Calculated properties

According to r2SCAN meta-GGA, Os on Ti's site in rutile TiO2 in P42/mnm (net spin 1 μB at charge +3 and 2 μB at charge +2) (remark: depends on the cell's size; the host also self-traps holes; such energies were too low in their lab check) has a classical (Franck-Condon) emission energy for radiative hole capture at charge +2 of 0.13 eV and a vertical photoionization energy for hole emission from charge state +3 of 1.38 eV.

At the r2SCAN meta-GGA level, an O atom (bonded to 3 Zn; 3.24 Å from the defect) at interstitial H (charge -1; as H on metal; nearest metals Zn at 1.6 Å, Zn at 1.7 Å, Zn at 3.2 Å, Zn at 3.2 Å and Zn at 3.2 Å) in amorphous In-Zn oxide (In:Zn = 1:2) (remark: not checked against measurements; a learned potential made the glass; usually not the lowest form at this charge; without the cell's charged background, about 0.2 eV higher per unit of positive charge; with the core hole its sign may differ) shows an initial-state ΔBE(O 1s) vs. the O mean in the defect-free film of -0.42 eV and an initial-state contribution to the O 1s binding energy shift, referenced to the same atom with no defect present of -0.03 eV.

At the r2SCAN+rVV10 level, polar orthorhombic (Pca21) HfO2 with Sc on 6.25% of the cation sites and H on 3.12% of the anion sites (stress-free, one quasi-random Hf30Sc2O62H2 cell) shows an average transverse effective charge Z*T of Sc of 3.88 e, an average transverse effective charge Z*T of Hf of 5.18 e, an average transverse effective charge Z*T of O of -2.60 e and an average transverse effective charge Z*T of H of -0.97 e.

According to r2SCAN-D4/SMD//B3LYP-D4, the breaking of the Ti-O bond in a cluster model of TiO2, Ti(OH)3-OTi(OH)3, on reaction with Cl⁻ in the aqueous phase (3 additional explicit water molecules, 1 M etchant, pathway in which the metal first binds the incoming group) (remark: this method missed its lab check; includes the metal's uptake of water; the metal may hold too few waters; forms with a further bridge, which can be much lower, were left out) has a ΔG‡(TS1) vs. separated reactants (Ti–Cl formation, 25 °C) of 52.8 kJ/mol, a ΔG of TS2 vs. separated reactants (Ti–O cleavage, 25 °C) of 36.8 kJ/mol and a product-complex free energy at 25 °C, referenced to the free reactants of 39.3 kJ/mol.

At the r2SCAN+rVV10 level, one HF molecule on a suspended h-BN monolayer with an H-passivated 13-atom hole (three rings sharing one B), one H on each of its 9 rim atoms (at the penetration transition state) shows a COM distance from the sheet midplane of 0.03 Å, an in-plane c.m. offset from the middle of the defect of 0.75 Å, an acute angle between the line from the molecule's F to its H and the sheet's normal of 89 degrees, a q_Bader(molecule) of -0.04 e, a closest H···H contact between the molecule and the sheet of 1.51 Å and an intramolecular F–H distance of 0.943 Å.

According to HSE06 hybrid DFT, a vacancy–Ge defect pair (VN–GeGa) in GaN (gallium nitride) (net magnetization 0 μB (q = +2), 1 μB (q = +1), metastable geometry for q = +1) (remark: the pair isn't bound at some charges; such values missed their lab check) has a FWHM at 0 K of the luminescence from hole capture by a centre of charge +1 of 0.37 eV.

At the HSE06 ΔSCF on r2SCAN+rVV10 geometries level, a surface Hf atom (bonded to 6 O, and to Br of the adsorbate; 1.1 Å below the adsorbate-free surface's top heavy atom) beside reacted HBr (split into Br (on Hf) and H (on O)) on hydroxylated monoclinic HfO2(001), with 7.6 bridging OH per nm² (coverage 0.95 per nm²) (remark: its lab check passed, but had no case like this; its calibration, in a metal, may not carry over; other products may be lower; less sure for a transition metal in a compound) shows a binding energy Eb of the hafnium 4f7/2 level with respect to the vacuum level of the surface without adsorbates (calibrated to one measured line) of 21.72 eV.

At the RPBE on r2SCAN geometries level, Co migration by the vacancy mechanism in RhAl in Pm-3m (on Rh's site, paired with a vacancy of Rh) (remark: the same calculation in r2SCAN missed its lab check; an upper bound) shows an Ea for diffusion at constant cv of 3.15 eV.